We ran r2SCAN+D3(BJ) on HgP2 (P63/mmc) (+3% (0001) biaxial strain, out-of-plane dimension fixed) and found that its calculated direct gap E_g,dir is 0.915 eV.